Calculated properties

With r²SCAN, we obtain for SrAl2O4 (space group Pnma) a density of 4.803 g cm⁻³, an average nearest-neighbor distance of 1.998 Å, an a-axis length of 9.231 Å, a lattice parameter b of 2.906 Å, a c lattice constant of 10.60 Å and a mean bond length between the Sr site and its 8 nearest neighbours of 2.501 Å.